DFT results

(101) surface of α-cristobalite SiO2 with 4.9 F/nm², etch step (*O)SiF3 + F(g) → *O• + SiF4(g) (F• breaking the last Si-O back bond, from the Si side; once the site has reacted with 2 HF), surface area of 1.63 nm² per cell | HSE06-D3(BJ)//r2SCAN+rVV10 with a ωB97M-V cluster correction (remark: not checked against measurements) | initial-state adsorption energy E_ads (negative values indicate binding) -0.06 eV | reaction energy from the separated reactants to the separated products -0.52 eV | reaction energy before product desorption, relative to the separated reactants -0.88 eV | reaction energy of the product desorption step 0.36 eV